Computed values

GaHf2Sb3 (P-4m2, tetragonal) by derived from r2SCAN+rVV10, and from the RPA on the lowest face (on RPBE's orbitals, with r2SCAN+rVV10's relaxation) => ratio of shear modulus times atomic spacing to surface energy by the RPA 18.5
InZr (P4/mmm, tetragonal) by derived from r2SCAN, and from the RPA on the lowest face (on RPBE's orbitals, with r2SCAN's relaxation) => ratio of shear modulus times atomic spacing to surface energy by the RPA 10.3